Calculations on HfNi3 (Pm-3m) (on the lattice of HfIr3) with optB88-vdW (remark: doubtful: the average over energy may be far from the value at the Fermi level itself, and can even change the other way) yield a DOS near EF (about ±0.2 eV) of 0.842 states/eV per atom.

Calculations on orthorhombic RhZrSi (Pnma) with HLE17 yield a calculated band gap Eg of 0.00 eV. Experimentally, it has a band gap of 0 eV (Co2P type, a metal, no gap).